Simulation summary

tetragonal Sn2In2Au7Ag in I4/mmm; DFT-r2SCAN; maximum ρλ over the transport axes 35.3 ×10⁻¹⁶ Ω m²
tetragonal Pd5ZrSb in P4/mmm; DFT-r2SCAN; maximum ρλ over the transport axes 63.0 ×10⁻¹⁶ Ω m²
LaMg15 in P-6m2; DFT-r2SCAN; maximum ρλ over the transport axes 39.3 ×10⁻¹⁶ Ω m²
orthorhombic In5Ag4Sr2 in Immm; DFT-r2SCAN; maximum ρλ over the transport axes 20.4 ×10⁻¹⁶ Ω m²
orthorhombic Rh2La2Sb in Immm; DFT-r2SCAN; maximum ρλ over the transport axes 41.8 ×10⁻¹⁶ Ω m²
tetragonal MgCa4Sr3 in P4/mmm; DFT-r2SCAN; maximum ρλ over the transport axes 21.0 ×10⁻¹⁶ Ω m²
tetragonal Al16Ni3Sc4 in P4/mmm; DFT-r2SCAN; maximum ρλ over the transport axes 51.6 ×10⁻¹⁶ Ω m²
orthorhombic Al2MgLa2 in Cmmm; DFT-r2SCAN; maximum ρλ over the transport axes 21.7 ×10⁻¹⁶ Ω m²; transport spin polarisation -8 %